Simulation summary

PET-OMat-S (machine-learned potential) run on tetragonal V2CoNiSi2 in P-4m2, #115, substitutional Nb impurity at the vanadium site (Nb_{V}), 1/8 substitution finished: substitution energy = 0.05 eV
PET-OMat-S (machine-learned potential) run on orthorhombic Mo3CoB3 in Cmcm, #63, substitutional Pd impurity at the Co site (Pd_{Co}), 1/6 substitution finished: substitution energy = 1.39 eV
PBE+D3(BJ) run on cubic GaSb, substitutional Se impurity at the Sb site (Se_{Sb}), 1/16 substitution (remark: doubtful: it includes the strain energy of another functional's geometry) finished: substitution energy = -0.05 eV
LDA run on monoclinic Ge2SiN4 in Cc, #9, substitutional Ga impurity at the Ge site (Ga_{Ge}) (site 1 of 2), 1/8 substitution (remark: doubtful: it includes the strain energy of another functional's geometry) finished: substitution energy = 0.94 eV
PBEsol run on orthorhombic ordered Ge0.25Si0.75 in Cmcm, #63, substitutional B impurity at the Si site (B_{Si}) (next to 1 Ge and 3 Si), 1/24 substitution finished: substitution energy = 0.82 eV
MACE-MPA-0 (machine-learned potential) run on rhombohedral ordered Cd0.5Hg0.5S in R3m, #160, substitutional As impurity at the S site (As_{S}) (next to 3 Cd and 1 Hg), 1/14 substitution finished: substitution energy = 1.28 eV
PET-MAD-S 1.6 (machine-learned potential) run on triclinic NbWS3Se in P1, #1, substitutional P impurity at the Se site (P_{Se}) (next to 2 Nb and 1 W), 1/4 substitution (remark: doubtful: it includes the strain energy of another functional's geometry) finished: substitution energy = 1.27 eV
PET-OMAD-S (machine-learned potential) run on rhombohedral SrPb3S2Se2 in R-3m, #166, substitutional Ag impurity at the Sr site (Ag_{Sr}), 1/4 substitution finished: substitution energy = 4.16 eV
PBE run on monoclinic ordered Ge0.2Si0.8 in Cm, #8, substitutional P impurity at the Si site (P_{Si}) (site 6 of 8), 1/24 substitution finished: substitution energy = 0.32 eV
PET-OMAD-S (machine-learned potential) run on hexagonal Cu3Sn in P63/mmc, #194, substitutional Zn impurity at the Sn site (Zn_{Sn}), 1/6 substitution finished: substitution energy = -0.14 eV
PBE+D3(BJ) run on trigonal W2Mo2S3Se5 in P3m1, #156, substitutional Fe impurity at the Mo site (Fe_{Mo}) (site 1 of 2), 1/6 substitution finished: substitution energy = 2.59 eV
PBEsol run on orthorhombic Zn2C in Pnnm, #58, substitutional Co impurity at the Zn site (Co_{Zn}), 1/16 substitution finished: substitution energy = 0.30 eV
PBE run on Zr4CN3 in Cmmm, O substituting for N (site 2 of 2), 1 in 12 finished: substitution energy = -1.75 eV
LAK run on TaAl3 in Pm-3m, Au substituting for Al, 1 in 24 (remark: doubtful: it includes the strain energy of another functional's geometry) finished: substitution energy = -0.46 eV
MACE-MPA-0 (machine-learned potential) run on hexagonal SrIn2As2 in P63/mmc, #194, substitutional Si impurity at the As site (Si_{As}), 1/12 substitution finished: substitution energy = 1.40 eV
PET-MAD-S 1.6 (machine-learned potential) run on PtInGa in F-43m, Al substituting for Ga, 1 in 8 finished: substitution energy = -0.36 eV
vdW-DF run on hexagonal Zr10Al3Sb3 in P-62m, #189, substitutional Zn impurity at the Al site (Zn_{Al}), 1/6 substitution (remark: doubtful: it includes the strain energy of another functional's geometry) finished: substitution energy = 0.48 eV
WC run on hexagonal La2O3 in P-3m1, Zr substituting for La, 1 in 12 (remark: doubtful: it includes the strain energy of another functional's geometry) finished: substitution energy = 1.87 eV
PBEsol run on trigonal Ga2AlAsSb2 in P3m1, #156, substitutional Cd impurity at the Al site (Cd_{Al}), 1/4 substitution finished: substitution energy = 0.80 eV
r2SCAN run on wurtzite CdS in P63mc, Ga substituting for Cd, 1 in 18 finished: substitution energy = 1.02 eV
SevenNet-l3i5 (machine-learned potential) run on hexagonal Ti6BSn2 in P-62m, #189, substitutional Al impurity at the Sn site (Al_{Sn}), 1/6 substitution finished: substitution energy = 0.22 eV
r2SCAN run on hexagonal SnMoS4 in P-6m2, #187, substitutional Bi impurity at the Sn site (Bi_{Sn}), 1/4 substitution (remark: doubtful: it includes the strain energy of another functional's geometry) finished: substitution energy = 1.57 eV
r2SCAN run on orthorhombic InAl4P3As2 in Imm2, #44, substitutional Zn impurity at the Al site (Zn_{Al}) (site 3 of 4), 1/12 substitution finished: substitution energy = 1.62 eV
SevenNet-l3i5 (machine-learned potential) run on trigonal Cd6SSe3Te2 in P3m1, #156, substitutional P impurity at the Te site (P_{Te}) (site 2 of 2), 1/6 substitution finished: substitution energy = 1.01 eV